## baddeleyite-type HfO2, selenium substitutional on oxygen (Se_O), Wyckoff 4e, neighbour shell 3 × Hf + 1 × O, d_avg = 2.19 Å
HSE06 results
remark: the host's gap may be too narrow
transition level above valence band (+4/+2): 1.58 eV
transition level below conduction band (+4/+2): 4.10 eV
transition level above valence band (+2/0): 2.26 eV
transition level below conduction band (+2/0): 3.42 eV

## diamond cubic Si, boron–platinum complex (B_Si–Pt_Si), charge 0, spin 1/2, about C3v symmetry, nucleus: Si with 4 Si at 2.36 to 2.37 Å, 5.77 Å from the atom with the most spin, mean of 3 alike
HSE06 results
remark: the isotropic part lacks core polarization
principal ²⁹Si hyperfine value (smallest in size): -4.18 MHz
principal ²⁹Si hyperfine value (middle in size): -4.37 MHz
principal ²⁹Si hyperfine value (largest in size): -8.53 MHz

## wurtzite AlN, interstitial platinum diffusion, path: the lowest for long-range travel within one plane, charge 0
r2SCAN results
remark: not checked against measurements
lowest principal value of the saddle's elastic dipole less the ground state's orientation average (positive if it expands the crystal): -1.4 eV
middle principal value of the saddle's elastic dipole less the ground state's orientation average (positive if it expands the crystal): 1.9 eV
highest principal value of the saddle's elastic dipole less the ground state's orientation average (positive if it expands the crystal): 10.2 eV

## bare Mo(110), reaction Mo(CO)6 → Mo(CO)5* + CO* at a full inhibitor layer of bis(dimethylamino)dimethylsilane (bound by SiMe2(NMe2)2 → SiC6H17N2* + ½ H2; 2.0 per nm²), 1.54 nm² cell
r²SCAN+rVV10 results
remark: not checked against measurements; the inhibitors move aside, over an unknown barrier
reaction energy (from the separated reactants to the adsorbed products): -3.28 eV

## the reactant complex of the gas-phase reaction HCl + Si(NH2)4 → NH3 + SiCl(NH2)3, singlet; second reactant: a molecular model of an amino group; surface modeled: silicon nitride
ωB97X-D3(BJ) results
H-Cl distance (bond that the reaction breaks): 1.37 Å
H-Cl Mayer bond order (bond that the reaction breaks): 0.80
Si-N distance (bond that the reaction breaks): 1.76 Å
Si-N Mayer bond order (bond that the reaction breaks): 1.01
H-N distance (bond that the reaction forms): 1.61 Å
H-N Mayer bond order (bond that the reaction forms): 0.17

## intermediate in the aqueous cleavage of the Si-O bond of Si(OH)3-OSn(OH)3 (a cluster model of a silicate of Sn) by OH⁻, 3 further explicit waters, etchant at 1 mol/L, associative path; at this point: adduct
ωB97M-V/SMD//B3LYP-D4 results
Si-O Wiberg bond order (bond to the leaving group): 0.44
intrinsic atomic orbital charge on the central Si: 1.86 e
intrinsic atomic orbital charge on the leaving O: -0.86 e

## first-order saddle point on the gas-phase potential energy surface for MoO2Br2 + cyclo[OSiH2OSiH2OSiH2OSiH2] → MoO2(OSiH2OSiH2OSiH2OSiH2Br)Br, singlet path; second reactant: a molecular model of a siloxane ring of four Si; surface modeled: silica
ωB97X-D3(BJ) results
Si-Br distance (forming bond): 2.43 Å
Si-Br Mayer bond order (forming bond): 0.69

## dissociation of adsorbed CH3CC into adsorbed CH2CC and H on Ru(0001)
rev-vdW-DF2 results
remark: this method missed its lab check
activation barrier from the adsorbed reactant: 0.74 eV

## α-AlTi3C2, (11-20) single crystal, in-plane transport perpendicular to [1-100], fully diffuse surface scattering (p = 0)
r²SCAN + a Boltzmann size-effect model results
remark: not checked against measurements; its bulk resistivity comes from a calculation that missed its lab check
square-wire resistivity at 295 K (5 nm wide): 228 μΩ cm
square-wire resistivity at 295 K (10 nm wide): 147 μΩ cm
square-wire resistivity at 295 K (20 nm wide): 106 μΩ cm

## a-InGaZnO4 obtained at a quenching rate of 270 K ps⁻¹, O atom (bonded to 3 In and 1 Ga; 3.41 Å from the defect) at an O vacancy (charge +2; the missing O was bonded to 2 In and 1 Ga; nearest metals In at 2.6 Å, In at 2.6 Å, Zn at 2.8 Å, In at 2.9 Å and Ga at 3.1 Å)
r2SCAN results
remark: not checked against measurements; a learned potential made the glass; without the cell's charged background, about 0.2 eV higher per unit of positive charge; with the core hole its sign may differ
initial-state O 1s binding-energy shift (relative to its element's mean in the defect-free film): 0.68 eV
initial-state O 1s binding-energy shift (relative to the same atom without the defect): 0.17 eV

## clean W(110) surface, reaction [CH3S]* + MoCl5 → Cl* + [CH3S]MoCl4* at a full inhibitor layer of methanethiol (bound by MeSH → CH3S* + ½ H2; 8.1 per nm²), surface cell area 1.48 nm², p = 10 Pa
transition-state theory on r²SCAN+rVV10 results
remark: not checked against measurements; a lower path may exist; a product has no bond to the surface, and might desorb; each molecule is taken to wait as the bound ion; from a constrained structure, not a true saddle; the adsorbed precursor is ionized, so this holds only at about one per cell; with estimated vibrations
log10 of the net rate per site in s⁻¹, ignoring competing reactions (250 °C): -11.5
log10 of the net rate per site in s⁻¹, ignoring competing reactions (400 °C): -6.4
log10 of the net rate per site in s⁻¹, ignoring competing reactions (550 °C): -3.4

## bixbyite In2O3, nitrogen substitutional on oxygen (N_O), Q = +3 e, N_unpaired = 2, off-site relaxation of N, free-carrier scattering omitted
r²SCAN + T-matrix and Boltzmann transport results
remark: this method missed its lab check on dopants that give free carriers; the defect's scattering is probably a little low; leaves out scattering by the defect's spin or reorientation; rough, as it's largely extrapolated to long waves; rough, as an atom is too loosely held to be harmonic
lattice thermal conductivity at 300 K (1e21 defects/cm³): 4.02 W/(m K)

## OH-terminated amorphous Al2O3 (7.2 OH nm⁻²), bis(ethylbenzene)molybdenum adsorbed on a full inhibitor layer of bis(dimethylamino)dimethylsilane (bound by SiMe2(NMe2)2 + H* → SiC4H12N* + C2H7N; 1.8 per nm²), less one molecule per cell,, 1.11 nm² periodic slab model
r²SCAN+rVV10 results
remark: crowded by its periodic images; one patch of a glass that a learned potential made; the slab has a lower form
shortest distance from the molecule's Mo to the surface's H: 2.76 Å
height of the precursor's Mo above the undisturbed layer's top heavy atom: 0.1 Å
net Bader charge of the adsorbed molecule: 0.05 e

## atomic O adsorbed on Ru/Si-terminated CsCl-type RuSi(110)
RPBE//rev-vdW-DF2 results
remark: the same calculation in rev-vdW-DF2 missed its lab check
formation energy (against H2O(g) and H2(g)): 0.26 eV

## gaseous ZrClBr3, name: tribromochlorozirconium
binary-encounter-Bethe (BEB) theory on Hartree-Fock orbitals with an ωB97M-V threshold results
remark: not checked against measurements; Hartree-Fock's electronic state may differ from DFT's
peak total electron-impact ionization cross section: 17.6 Å²
electron energy at the peak of the ionization cross section: 66 eV

## slab model of the cubic ZrO2 (100) surface (Fm-3m, free-standing, 8 cation layers), bare surfaces, constrained to its original symmetry
r²SCAN+rVV10 results
remark: not checked against measurements; keeps its phase only while its symmetry is held
mean bond length in cation layer 1 (counted from the surface, mean of both faces): 2.062 Å
mean bond length in cation layer 2 (counted from the surface, mean of both faces): 2.194 Å
mean bond length in cation layer 3 (counted from the surface, mean of both faces): 2.196 Å
mean bond length in cation layer 4 (counted from the surface, mean of both faces): 2.199 Å